DFT results

Al3BN2P2 (#115) / DFT (r2SCAN) / lowest Γ-point phonon frequency excluding acoustic modes (imaginary reported as negative): 184.8 cm^-1
delafossite AgInO2 (R-3m), -3% uniaxial strain along [11-20] / BLYP / lowest Γ-point phonon frequency excluding acoustic modes (imaginary reported as negative): 80.81 cm^-1
Cd3HgS2Se2 (R3m), +3% biaxial strain in the (10-10) plane, other dimensions held / PET-MAD-S 1.6 (machine-learned potential) / lowest Γ-point phonon frequency excluding acoustic modes (imaginary reported as negative): 23.77 cm^-1
Na3InP2 (#72), -3% biaxial strain in the (001) plane, other dimensions held / DFT (PBEsol) / lowest Γ-point phonon frequency excluding acoustic modes (imaginary reported as negative): 39.08 cm^-1
Cu2SiS3 (#36), -2% biaxial strain in the (001) plane / DFT (PBEsol) / lowest Γ-point phonon frequency excluding acoustic modes (imaginary reported as negative): 70.26 cm^-1
Ba2RuAlO6 (Fm-3m), +4.5% shear strain between [110] and [001] / HSE12 (remark: not the ground state) / lowest Γ-point phonon frequency excluding acoustic modes (imaginary reported as negative): 135.0 cm^-1
β-elemental tin, +0.5% uniaxial strain along [001] / LDA+SOC / lowest Γ-point phonon frequency excluding acoustic modes (imaginary reported as negative): 46.71 cm^-1
KSrRhH6 (#216), +3% biaxial strain in the (110) plane, other dimensions held / DFT (r2SCAN) / lowest Γ-point phonon frequency excluding acoustic modes (imaginary reported as negative): 102.6 cm^-1 / mean electronic dielectric constant ε∞: 3.301 / zero-frequency electronic refractive index (directional average): 1.817
LaSeCl (#62) / DFT (PBEsol) / lowest Γ-point phonon frequency excluding acoustic modes (imaginary reported as negative): 64.44 cm^-1 / Tr(κL)/3 at 300 K: 2.494 W/mK / average lattice thermal conductivity of the isotopically pure crystal at 300 K: 2.517 W/mK
Heusler YPd2Sn, at 5 GPa / SOGGA / lowest Γ-point phonon frequency excluding acoustic modes (imaginary reported as negative): 82.98 cm^-1
Al2S2IBr (Cm), +3.6% shear strain between [010] and [100] / rev-vdW-DF2 / lowest Γ-point phonon frequency excluding acoustic modes (imaginary reported as negative): 36.27 cm^-1
SrMgPdGe2 (#119) / PET-MAD-S 1.6 (machine-learned potential) / lowest Γ-point phonon frequency excluding acoustic modes (imaginary reported as negative): 77.68 cm^-1
Rb2GaH5 (#107) / WC / lowest Γ-point phonon frequency excluding acoustic modes (imaginary reported as negative): -257.7 cm^-1
MoCo2 (#63), at 10 GPa / DFT (PBEsol) / lowest Γ-point phonon frequency excluding acoustic modes (imaginary reported as negative): 134.6 cm^-1
Mo2PtAg (#25) / EAM (force field) / lowest Γ-point phonon frequency excluding acoustic modes (imaginary reported as negative): 52.72 cm^-1
Kr (P63/mmc), at 1 GPa / rVV10 / lowest Γ-point phonon frequency excluding acoustic modes (imaginary reported as negative): 36.99 cm^-1
K5InO2S (#123) / SevenNet-l3i5 (machine-learned potential) / lowest Γ-point phonon frequency excluding acoustic modes (imaginary reported as negative): -131.0 cm^-1
Nb2O5 (diniobium pentoxide) (#12), +1.6% uniaxial strain along [100], other dimensions held / SOGGA11 (remark: doubtful: it relaxed to a cell whose proportions differ from the given one's by over 8%) / lowest Γ-point phonon frequency excluding acoustic modes (imaginary reported as negative): 54.45 cm^-1 / mean electronic dielectric constant ε∞: 3.954 / zero-frequency electronic refractive index (directional average): 1.988 [expt.: unstrained Nb2O5 (B, C2/c): refractive index = 2.64 (at 632.8 nm)]
CoPdP (#129) / DFT (PBEsol) / lowest Γ-point phonon frequency excluding acoustic modes (imaginary reported as negative): 79.79 cm^-1
Mg2CuAlSe4 (#121), +3% biaxial strain in the (100) plane / PBEsol+D3 / lowest Γ-point phonon frequency excluding acoustic modes (imaginary reported as negative): 50.50 cm^-1
ordered Sc0.5In0.25Al0.25N (#160) / MACE-MPA-0 (machine-learned potential) / lowest Γ-point phonon frequency excluding acoustic modes (imaginary reported as negative): 101.2 cm^-1
Cs3Au2Br (#71), at 3 GPa / DFT (PBEsol) / lowest Γ-point phonon frequency excluding acoustic modes (imaginary reported as negative): 14.10 cm^-1
Li2MgSnSe4 (I-4) / DFT (r2SCAN) / lowest Γ-point phonon frequency excluding acoustic modes (imaginary reported as negative): 70.27 cm^-1
ZnIn2HfO6 (#146), on the lattice of ZnIn2GeO6 / DFT (r2SCAN) / lowest Γ-point phonon frequency excluding acoustic modes (imaginary reported as negative): 130.4 cm^-1 / mean electronic dielectric constant ε∞: 4.272 / zero-frequency electronic refractive index (directional average): 2.067 / ne − no: -0.077